Calculated properties

[r2SCAN] YHf3N4 [P63/mmc, no. 194]: elongation of the equilibrium crystal habit = 1.16, flatness of the equilibrium crystal habit = 1, percentage area of the main crystallographic form in the equilibrium habit = 37 %, Wulff-shape surface energy Σγ_hkl A_hkl/ΣA_hkl = 1.95 J/m^2, formation energy of a 5 nm nanoparticle = -1.720 eV per atom, degree of sphericity of the equilibrium crystal habit = 0.94
[HSE06+D3] beta-GaSe [P63/mmc]: net spin moment = 0.0 Bohr magnetons per atom